Simulation summary

P6 Sr1 (space group Fddd, orthorhombic) (at a pressure of 2 GPa) was studied in MACE-MPA-0 (machine-learned potential) (remark: doubtful: it relaxed to a cell whose proportions differ from the given one's by over 8%), where its V/N equals 20.8 Å^3/atom.

As6 B1 In5 (space group Pm, monoclinic) (biaxial ε_∥ = +1%, (001) plane) was studied in PBEsol, where its V/N equals 25.7 Å^3/atom.

Cd1 Na6 Sn2 (space group C2/m, monoclinic) (at a pressure of 6 GPa) was studied in r2SCAN, where its V/N equals 23.2 Å^3/atom.

Within PET-OMat-S (machine-learned potential), Mn2 Pb3 Sn1 (space group Fmm2, orthorhombic) (biaxial ε_∥ = +2.4%, (001) plane) is found to have a V/N of 24.0 Å^3/atom.

Within PBEsol, ScB2N3 (space group Amm2) is found to have a V/N of 9.9 Å^3/atom.

Within r2SCAN+D3(BJ), Br2 O2 Te1 (space group P4/mmm, tetragonal) is found to have a V/N of 23.8 Å^3/atom.

Within LDA, Co7 Cr1 (space group P-6m2, hexagonal) (remark: doubtful) is found to have a V/N of 9.9 Å^3/atom.

Within rev-vdW-DF2, Ge1 S4 Sb2 (space group R-3m, rhombohedral) is found to have a V/N of 22.3 Å^3/atom.